Within r²SCAN, Al1 Sc3 Zn2 (space group P4/mmm) is found to have an unscreened free-electron (Drude) plasma energy of 3.64 eV, a lowest of the three principal unscreened plasma energies of 3.38 eV, a lowest plasmon frequency of 13.73 eV, a LSPR quality factor −ε′/ε″ (λ = 633 nm) of 0.06, a total solar absorptance of an opaque surface of 47 % and a visible light transmittance of a 10 nm film of 24 %.